DFT results

Within PBEsol on rescaled r²SCAN geometries, the defect pair of silicon and off-center fluorine, each replacing one ruthenium atom, in hexagonal Ru (P63/mmc) (96-site supercell, 3.64 Å apart, on lattice sites 4.27 Å apart, sharing 3 host neighbours, F beside 3 Ru) (remark: the same calculation in r2SCAN missed its lab check on indium's pairs in Cu and Ag; may include binding to the vacancy beside F; the interaction reaches far, so further shells and periodic images may matter) is found to have a binding energy of the complex (positive if association is favoured) of -0.135 eV.

Within RPBE on rescaled r²SCAN geometries, the Mn-Si pair (Mn on Cu's site and Si on Cu's site) in Cu (Fm-3m) (108-site supercell, 3.59 Å apart, on lattice sites 3.57 Å apart, sharing 4 host neighbours) (remark: the same calculation in r2SCAN missed its lab check on indium's pairs in Cu and Ag) is found to have a binding energy of the complex (positive if association is favoured) of 0.001 eV.

A pair of N atoms occupying interstitial sites in cubic Rh (Fm-3m) (108-site supercell, 4.01 Å apart, sharing 1 host neighbour, each N beside 6 Rh) was studied in r2SCAN (remark: not checked against measurements), where its binding energy of the complex (positive if association is favoured) equals -0.218 eV.